Calculations on the solute Mo on the (111) surface of Ir (space group Fm3̄m) (Mo dopant occupying a surface Ir lattice site in the middle of the terrace, one dopant per 8.1 Å step length, non-reconstructed (332) vicinal slab, 12.5 Å terraces, close-packed B-step with a triangular microfacet) with DFT-PBEsol (remark: converged only to about 0.04 eV) yield a change in the work function from the clean surface's of 0.10 eV.